Computed values

Task: estimate the DFT (PBEsol) result for a (100) film of IrO2 (about 11 Å thick, with Se for the outermost O).
Answer: mean density of states in a window of roughly ±0.2 eV centred on EF 0.689 states/eV per atom

Task: estimate the DFT-LDA result for the (100) surface of TaTiRu2 [Pmma] (4.4 Å film).
Answer: theoretical band gap 0.00 eV

Q: What does rVV10 give for the (110) surface of TaNbRu2 [P4/mmm] (8.6 Å film)?
A: The mean density of states in a window of roughly ±0.2 eV centred on EF is 0.973 states/eV per atom.

Q: What does LDA (VWN) give for the (0001) surface of hcp Pb [P63/mmc] (14.6 Å film)?
A: The mean density of states in a window of roughly ±0.2 eV centred on EF is 0.674 states/eV per atom.